First-principles data

1. OOH(ads) on Ir(111) with an initial EtCp coverage of 1.9 per nm², 1.61 nm² surface supercell: rev-vdW-DF2 (remark: this method missed its lab check on clean surfaces; an adsorbed state may be short-lived) formation energy with H$_{2}$O(g) and H$_{2}$(g) as reference states 3.01 eV